Calculated properties

(100) yttrium fluoroselenide surface [P4/nmm], 11.5 Å slab
functional: HSEsol
theoretical band gap: 2.37 eV